First-principles data

1. Li8Nb2O9 in P-1, Nb on Li's site, site 2i at 0.29 0.63 0.05, in the growth that favours it most: r2SCAN with HSE06 band edges (remark: further charges may be stable) ΔE_f(q = +3) with the Fermi energy at the VBM -9.53 eV, ΔE_f(q = +2) with the Fermi energy at the VBM -6.26 eV, ΔE_f(q = +1) with the Fermi energy at the VBM -2.16 eV, ΔE_f(q = 0) with the Fermi energy at the VBM 1.95 eV, ΔE_f(q = -1) with the Fermi energy at the VBM 6.67 eV, ΔE_f(q = -2) with the Fermi energy at the VBM 11.53 eV
2. Ba3(BO3)As in P63/mmc, Sm_{Ba}, site 2b at 0 0 0.25, in the growth that favours it most: r2SCAN with HSE06 band edges (remark: further charges may be stable) ΔE_f(q = +1) with the Fermi energy at the VBM -0.54 eV, ΔE_f(q = 0) with the Fermi energy at the VBM 1.69 eV
3. aragonite-type praseodymium borate, B_{i}, in the growth that favours it most: r2SCAN with HSE06 band edges (remark: further charges may be stable) ΔE_f(q = +3) with the Fermi energy at the VBM -7.23 eV, ΔE_f(q = +2) with the Fermi energy at the VBM -3.54 eV, ΔE_f(q = +1) with the Fermi energy at the VBM 0.14 eV
4. AgCd2AlO4 in I-42m, Cd on Ag's site, in equilibrium with the phases into which the crystal would decompose: r2SCAN with HSE06 band edges (remark: further charges may be stable; Its formation energy is below zero at every Fermi level, so either the crystal takes up this defect in bulk, or a competing phase that would limit it isn't listed) ΔE_f(q = 0) with the Fermi energy at the VBM -0.21 eV
5. barium lanthanum bismuth oxide Ba2LaBiO6 in C2/m, Y_{Ba}, in the growth that favours it most: r2SCAN with HSE06 band edges ΔE_f(q = +1) with the Fermi energy at the VBM -0.23 eV
6. Ga4SbAs3 in P-43m, interstitial H, in the growth that favours it most: r2SCAN+rVV10 with HSE06 band edges (remark: further charges may be stable) ΔE_f(q = +1) with the Fermi energy at the VBM 1.54 eV, ΔE_f(q = -1) with the Fermi energy at the VBM 2.56 eV
7. Ba2NH in R-3m, C on N's site, in the growth that favours it most: r2SCAN with HSE06 band edges ΔE_f(q = 0) with the Fermi energy at the VBM 1.38 eV
8. Bi2WO4(TeO3)2 in C2/c, Pb_{Bi}, in the growth that favours it most: r2SCAN+rVV10 with HSE06 band edges (remark: further charges may be stable) ΔE_f(q = +1) with the Fermi energy at the VBM 0.31 eV